Simulation summary

[HSE06] MgO (Fm-3m, cubic), substitutional Bi impurity at the Mg site, charge state +3: Bi-O bond length (6 nearest O atoms) = 2.07 Å, stretching force constant between bismuth and each of its 6 nearest oxygen atoms = 12.2 eV/Å²